Formula	Symmetry	System	Method	Remark	Result
CaLa3Au2Si2	P1	-	r2SCAN+rVV10	doubtful: it includes the strain energy of another functional's geometry	formation energy per atom -0.8 eV atom⁻¹
Hg3SnS4	Pm-3m	on the lattice of Pb3SnS4	DFT (PBEsol)	-	D(E) averaged from about 0.2 eV below to about 0.2 eV above E_F 0.244 states/eV per atom
Rb4HfSe4	I-42m	-	HSE06 hybrid DFT	-	calculated band gap 3.0 eV
Ge2H4O2SSe	Pc	-	optB88-vdW	-	harmonic mean of the directional hole effective masses 1.140 m0